* single-atom O adsorbate on free-standing puckered SnS monolayer: hybrid DFT (HSE06) (remark: an unsure charge correction; such values missed their lab check) ε(2+/0) − E_v 0.17 eV, E_c − ε(2+/0) 2.06 eV, (+2/0) charge transition level relative to the vacuum level -5.04 eV, ε(0/2−) − E_v 1.65 eV, E_c − ε(0/2−) 0.58 eV, (0/-2) charge transition level relative to the vacuum level -3.56 eV
* a-In–Ga–Zn–O with cation ratio In:Ga:Zn = 5:1:3, 12 O atoms (those within 4 Å of the defect) at interstitial H (charge -1; as H on metal; nearest metals In at 2.0 Å, In at 2.0 Å, Zn at 2.4 Å, Zn at 2.8 Å and In at 3.6 Å): DFT (r2SCAN) (remark: not checked against measurements; a learned potential made the glass; usually not the lowest form at this charge; without the cell's charged background, about 0.2 eV higher per unit of positive charge) mean initial-state ΔE_B(O 1s) relative to the same atoms with no defect 0.04 eV
* defect complex V_O + 2 F near the heterointerface of an amorphous HfO2 film on amorphous SiO2, 0.3 Å into the amorphous HfO2 from interface 1: hybrid DFT (HSE06) (remark: one site in one model; shallow levels aren't counted) thermodynamically stable charge state for all Fermi levels in the gap of amorphous HfO2 0.00 e
* BO/Al3Ti(110) (Al-terminated): r2SCAN+rVV10//rev-vdW-DF2 (remark: the same calculation in rev-vdW-DF2 missed its lab check) formation energy relative to BH3(g), H2O(g) and H2(g) -1.88 eV